Calculated properties

A Co atom occupying a Zr site (Co$_\text{Zr}$) in non-crystalline Zr$_{33.33}$O$_{66.67}$ (at.%) (site average) was studied in HSE06 (remark: this method missed its lab check; a learned potential made the glass), where its ε$_{vert}$(-1→-2) − E$_{VBM}$ equals 3.42 eV, its vertical transition level (-1 → -2), depth below the conduction band minimum equals 1.79 eV, its ε$_{vert}$(-2→-1) − E$_{VBM}$ equals 1.15 eV, its vertical transition level (-2 → -1), depth below the conduction band minimum equals 4.06 eV, its ε$_{vert}$(-3→-2) − E$_{VBM}$ equals 3.83 eV and its vertical transition level (-3 → -2), depth below the conduction band minimum equals 1.38 eV.

Within r²SCAN+rVV10, niobium iridium selenide (NbIrSe$_4$) (Cm, no. 8) is found to have an EFG tensor eigenvalue V$_{zz}$ for Ir of 11.4 ×10²¹ V/m², a η of the EFG at Ir of 0.44, an Ir NQCC (absolute value) of 224 MHz and a maximum iridium nuclear quadrupole resonance (NQR) frequency of 116 MHz.

Within r2SCAN, a-W$_{37}$Al$_{24}$Hf$_{18}$B$_{21}$ (at.%) (remark: a learned potential made the glass; the density missed its lab check) is found to have a mean coordination by solid-angle shells of 11.673 and a mean bond length by solid-angle shells of 2.747 Å.

Within HSE06 with spin–orbit coupling, the interface of Al$_{0.75}$In$_{0.25}$N with Ga$_{0.6875}$Al$_{0.3125}$N, strained to In$_{0.0625}$Ga$_{0.9375}$N (0001) (remark: the electron barrier from the first layer into the second missed its lab check) is found to have a CBO (Ga0.6875Al0.3125N relative to Al0.75In0.25N) of 0.259 eV.

Within HSE06 with spin–orbit coupling, ordered W$_{0.5}$Mo$_{0.5}$Se$_2$ (P-6m2, no. 187) is found to have a thermopower S (undoped, a direction, 600 K) of 67 μV/K.

Within r2SCAN, intermetallic Ba$_2$PtCu$_6$Ga (R-3m, no. 166) is found to have an EFG tensor eigenvalue V$_{zz}$ for Pt of -28.5 ×10²¹ V/m² and a η of the EFG at Pt of 0.00.

AgCu$_2$SbSe$_4$ (I-42m, no. 121) was studied in GW (G₀W₀@HSE06), where its calculated minimum vertical gap between the valence and conduction bands equals 0.34 eV, its QP renormalization factor Z$_{VBM}$ equals 0.69 and its Z(CBM) equals 0.73.

Within r2SCAN, ordered Zr$_{0.5}$Ti$_{1.5}$Sb (Pmc2$_1$, no. 26) is found to have a Weiss constant θ of -81 K and a lowest magnon velocity of 58 km/s.

Rb2Tm2NpS6 (C2/m) was studied in r²SCAN+rVV10, where its magnitude of the Np spin magnetic moment with spin-orbit coupling, excluding 4f moments equals 2.77 μ_B.

The Mössbauer signal from 197Au nuclei in intermetallic Ti$_3$PdAu (I4mm, no. 107) was studied in r2SCAN, where its quadrupole splitting ΔE$_Q$ of Au equals -2.55 mm/s, its EFG tensor eigenvalue V$_{zz}$ for Au equals -24.1 ×10²¹ V/m² and its η of the EFG at Au equals 0.00.

intermetallic ScMgHfFe (P4mm, no. 99) was studied in r²SCAN with spin–orbit coupling, where its m$_L$(Hf) with spins along the c direction equals -0.028 μ_B, its orbital moment per Hf atom (M ∥ a) equals -0.022 μ_B and its orbital moment per Fe atom (M ∥ a) equals 0.028 μ_B.

Within r²SCAN with spin–orbit coupling, conduction electrons in 6-MnP$_4$ (P-1, no. 2) (remark: The undoped crystal's own electrons and holes change the coefficient by 10 μV/K or more up to 10¹⁸ per cm³ at 600 K and up to 10²⁰ at 900 K, and the second set's often at heavier doping and lower temperature too. Those values, of which some even have their sign reversed, hang on the gap, and on giving electrons and holes the same relaxation time. r2SCAN usually makes a gap too narrow) is found to have a Seebeck coefficient S at T = 900 K and doping concentration 1e+19 cm⁻³ of -158 μV/K.

Within HSE06, a H interstitial defect (H$_\text{i}$) in Sc$_2$GeSe$_4$ (Fd-3m, no. 227) is found to have a (+/−) thermodynamic transition level above the valence band edge of 0.22 eV and a (+/−) thermodynamic transition level below the conduction band edge of 1.03 eV.

ordered BeTe$_{0.6}$Se$_{0.4}$ (I-4m2, no. 119) was studied in r²SCAN with spin–orbit coupling, where its undoped conductivity σ along lattice vector a divided by scattering time τ at 900 K equals 1.5e-05 ×10¹⁸ per Ω m s and its c-axis electrical conductivity per relaxation time σ/τ of the undoped material at 900 K equals 5e-06 ×10¹⁸ per Ω m s.

a-Ni$_{68}$Zr$_8$Si$_{24}$ (at.%) was studied in r2SCAN (remark: a learned potential made the glass; the density missed its lab check), where its mean coordination by solid-angle shells equals 12.037 and its mean bond length by solid-angle shells equals 2.539 Å.

The 237Np Mössbauer spectrum of Ag2NpBr6 (P-31m) was studied in r²SCAN+rVV10, where its isomer shift at Np nuclei (NpAl$_2$ standard) equals -1 mm/s.